Calculated properties

## (010) CsHClF surface (Ima2), slab thickness = 6.9 Å
SevenNet-l3i5 (machine-learned potential) results
surface energy per unit area: 0.1 J m-2

## Mo₃S₄Se₂ (Cm), two-dimensional crystal, 1L
PET-OMAD-S+D3(BJ) (machine-learned potential) results
formation energy: -0.8 eV atom⁻¹